Computed values

Mn2OS (R-3m), AFM, alternating (10-11) planes / PBEsol / highest spin magnetic moment among all atomic sites 4.043 μB / energy difference ΔE with respect to the ferromagnetically initialised state -133.0 meV per Mn atom
CuAu-ordered Ga2PAs, +1% axial strain in the [001] direction / GW (G₀W₀@PBE) / calculated bandgap 1.61 eV; vs experimental value: unstrained GaP0.5As0.5 (alloy, F-43m): band gap = 2.05 eV
NaHgAs (P4/nmm) / SevenNet-0 (machine-learned potential) (remark: doubtful: it relaxed to a cell whose proportions differ from the given one's by over 8%) / elastic modulus C11 21.91 GPa / elastic modulus C12 23.80 GPa / elastic modulus C13 24.35 GPa / elastic modulus C33 41.21 GPa / elastic modulus C44 7.17 GPa
1T-titanium(IV) sulfide, -1% (0001) biaxial strain / rev-vdW-DF2 / frequency of the lowest Γ-point optical mode (negative values denote imaginary frequencies) 181.9 cm-1